Simulation summary

When the reaction [C4H11O3Si]* + Mo(CO)6 → [C4H11O3Si]Mo(CO)5* + CO at a full inhibitor layer of butyltrihydroxysilane (bound by Si(nBu)(OH)3 + NH2* → SiC4H11O3* + NH3; 3.4 per nm²) on amorphous Si₃N₄ film surface with NH₂ and NH site densities of 4.3 and 4.3 nm⁻², respectively (10 Pa gas pressure, 1.16 nm² cell) is calculated with transition-state theory on r²SCAN+rVV10 (remark: not checked against measurements; from a constrained structure, not a true saddle; its edge-sharing tetrahedra may be unusually reactive; one patch of a glass that a learned potential made; the separated products may be too high; the slab has a lower form; with estimated vibrations), the log10 of the net rate per site in s⁻¹, ignoring competing reactions (150 °C) is -15.3, the log10 of the net rate per site in s⁻¹, ignoring competing reactions (250 °C) is -12.5 and the log10 of the net rate per site in s⁻¹, ignoring competing reactions (350 °C) is -10.5. We ran transition-state theory on HSE06-D3(BJ)//r²SCAN+rVV10 on the reaction O-H* + MoO2Cl2 → O-MoO2Cl* + HCl at a full inhibitor layer of butyl(dimethylamino)dimethylsilane (bound by SiMe2(nBu)(NMe2) + H* → SiC6H15* + C2H7N; 2.1 per nm²) on amorphous SiO₂ with 4.1 OH per 100 Å² of surface (10 Pa gas pressure, 1.45 nm² cell) (remark: not checked against measurements; one patch of a glass that a learned potential made; the slab has a lower form; with estimated vibrations) and found that its log10 of the net rate per site in s⁻¹, ignoring competing reactions (250 °C) is -3.6, its log10 of the net rate per site in s⁻¹, ignoring competing reactions (400 °C) is -2.9 and its log10 of the net rate per site in s⁻¹, ignoring competing reactions (550 °C) is -2.4. We ran transition-state theory on HSE06-D3(BJ)//r²SCAN+rVV10 on the reaction O-H* + Hf(NMe2)4 → O-Hf(NMe2)3* + HNMe2 (Hf(NMe2)4 = tetrakis(dimethylamido)hafnium) at a full inhibitor layer of acetic acid (bound by AcOH + OH* → C2H3O2* + H2O; 5.4 per nm²), less one molecule per cell, on amorphous Al₂O₃ with 7.2 OH per 100 Å² of surface (10 Pa gas pressure, 1.11 nm² cell) (remark: not checked against measurements; from a constrained structure, not a true saddle; one patch of a glass that a learned potential made; the reference layer relaxed to a lower form; the slab has a lower form; with estimated vibrations) and found that its log10 of the net rate per site in s⁻¹, ignoring competing reactions (150 °C) is -22.1, its log10 of the net rate per site in s⁻¹, ignoring competing reactions (250 °C) is -19.0 and its log10 of the net rate per site in s⁻¹, ignoring competing reactions (350 °C) is -16.9. We ran transition-state theory on rev-vdW-DF2//r²SCAN+rVV10 on the reaction Mo(C6H6)2 → C12H11Mo* + H* (by C-H scission) on bare W(110) surface (10 Pa gas pressure, 1.13 nm² cell) (remark: this method missed its lab check on sticking probabilities; a structure isn't fully relaxed; assumes that the H is carried off; crowded by its periodic images; the adsorbed molecule has a nearly broken bond) and found that its log10 of the net rate per site in s⁻¹, ignoring competing reactions (150 °C) is -0.2, its log10 of the net rate per site in s⁻¹, ignoring competing reactions (250 °C) is 2.7, its log10 of the net rate per site in s⁻¹, ignoring competing reactions (350 °C) is 4.0 and its log10 of the net rate per site in s⁻¹, ignoring competing reactions (450 °C) is 4.1. We ran transition-state theory on r²SCAN+rVV10 on the reaction O-H* + HfCp2Cl2 → O-Hf(C5H5)Cl2* + CpH (HfCp2Cl2 = dichlorobis(cyclopentadienyl)hafnium) at a full inhibitor layer of bis(dimethylamino)dimethylsilane (bound by SiMe2(NMe2)2 + H* → SiC4H12N* + C2H7N; 1.7 per nm²), less one molecule per cell, on amorphous HfO2 with 6.7 OH per nm² (1.19 nm² cell, gas at 10 Pa) (remark: not checked against measurements; from a constrained structure, not a true saddle; one patch of a glass that a learned potential made; with estimated vibrations) and found that its log10 of the net rate per site in s⁻¹, ignoring competing reactions (150 °C) is -14.9, its log10 of the net rate per site in s⁻¹, ignoring competing reactions (250 °C) is -11.8 and its log10 of the net rate per site in s⁻¹, ignoring competing reactions (350 °C) is -10.2. We ran transition-state theory on optB88-vdW//r²SCAN+rVV10 on the reaction [I]* + Ru(EtCp)2 → EtCp* + [I]Ru(EtCp) (Ru(EtCp)2 = bis(ethylcyclopentadienyl)ruthenium) at a full inhibitor layer of iodoethane (bound by EtI → C2H4* + I* + ½ H2; 2.5 per nm²) on bare Ru(0001) (1.57 nm² cell, gas at 10 Pa) (remark: not checked against measurements; from a constrained structure, not a true saddle; with estimated vibrations) and found that its log10 of the net rate per site in s⁻¹, ignoring competing reactions (150 °C) is -32.7, its log10 of the net rate per site in s⁻¹, ignoring competing reactions (250 °C) is -25.9 and its log10 of the net rate per site in s⁻¹, ignoring competing reactions (350 °C) is -21.3.